Q: What does r2SCAN+D3(BJ) give for C₁₄H₄S₁₂ (P1̄, No. 2) (biaxially strained by -1% in the (001) plane)?
A: The strain energy E_s is 0.026 meV atom⁻¹ and the mean in-plane stress σ_∥ (positive = tensile) is -0.267 GPa.

Task: estimate the PET-OMAD-S (machine-learned potential) result for Hf₄Pt₂In₅ (P2/m, No. 10) (biaxially strained by -0.75% in the (001) plane).
Answer: strain energy E_s 0.350 meV atom⁻¹ and mean in-plane stress σ_∥ (positive = tensile) -0.366 GPa